crystal & space group & method & result \\
\hline
trigonal BaSr2Hf6N9 & P-31m & DFT-r2SCAN & calculated density 10.25 g/cm³; energy relative to the most stable decomposition products 35 meV atom⁻¹; cohesion energy 6.54 eV per atom; density of states at the Fermi level 0.21 per eV per atom \\
rhombohedral MgHfO2 & R3m & DFT-r2SCAN & calculated density 9.15 g/cm³; energy relative to the most stable decomposition products 255 meV atom⁻¹; cohesion energy 6.10 eV per atom \\
KPt2Zn2 & I4/mmm & DFT-r2SCAN & calculated density 9.40 g/cm³; energy relative to the most stable decomposition products 160 meV atom⁻¹; cohesion energy 3.38 eV per atom; density of states at the Fermi level 0.27 per eV per atom \\
Cs4OF2 & Cmmm & r²SCAN+rVV10 & calculated density 4.69 g/cm³; energy relative to the most stable decomposition products 1 meV atom⁻¹; cohesion energy 3.28 eV per atom \\
Pt3Hf3Re8Se12S16 & P-1 & vdW-DF-cx & calculated density 7.68 g/cm³; energy relative to the most stable decomposition products 32 meV atom⁻¹ \\
orthorhombic LaTcO5 & Cmcm & DFT-r2SCAN & calculated density 4.47 g/cm³; cohesion energy 5.80 eV per atom \\
hexagonal PbLa4Si3O13 & P63 & DFT-r2SCAN & calculated density 5.88 g/cm³; energy relative to the most stable decomposition products -19 meV atom⁻¹; cohesion energy 6.65 eV per atom \\
orthorhombic ScTaNbO2N3 & Cmc21 & DFT-r2SCAN & calculated density 6.28 g/cm³; energy relative to the most stable decomposition products 25 meV atom⁻¹; cohesion energy 6.95 eV per atom \\